Simulation summary

Ni solute at the Σ5(210)[001] STGB in fcc Rh, replacing rhodium 1.1 Å from the grain-boundary plane, one solute atom for every 0.81 nm²
functional: r2SCAN
remark: this method missed its lab check
solute binding energy relative to a substitutional site in bulk Rh, negative if bound: -0.19 eV